Task: estimate the r2SCAN meta-GGA result for CsNb3S6 (space group P-62m).
Answer: reflectance contrast between polarisations at 555 nm 17 points

Q: What does r2SCAN meta-GGA give for BaCuBiAs (space group No. 139) (wavelength: 555, thickness: 10)?
A: The reflectance contrast between polarisations at 555 nm is 3 points.

Q: What does r2SCAN meta-GGA give for PbNb3S6 (space group P63/mcm)?
A: The reflectance contrast between polarisations at 555 nm is 7 points.

Task: estimate the DFT (PBEsol) result for ScAlB4 (space group P6/mmm) (wavelength: 555, thickness: 10).
Answer: reflectance contrast between polarisations at 555 nm 5 points

Task: estimate the DFT (PBEsol) result for SrCuSi (space group No. 187) (wavelength: 555, thickness: 10).
Answer: reflectance contrast between polarisations at 555 nm 44 points

Q: What does DFT (PBEsol) give for K3Tl5Cu12Te16 (space group No. 123) (wavelength: 555, thickness: 200)?
A: The reflectance contrast between polarisations at 555 nm is 10 points.